Computed values

reaction Ir(CH2CHCHCH2)(Cp)* → Ir(Cp)* + CH2CHCHCH2* on Ir(211) precovered with 7.7 NH per nm², simulation cell of 1.82 nm² in the surface plane / rev-vdW-DF2 (remark: the barrier may be too high, as the path starts above the reactants' lowest state) / length of the breaking Ir-C bond in the transition state 2.51 Å / absolute value of the transition-state imaginary frequency, frozen slab 99 1/cm / total net Bader charge of the adsorbed species in the TS geometry -0.03 e / zero-point energy correction to the forward activation energy -0.02 eV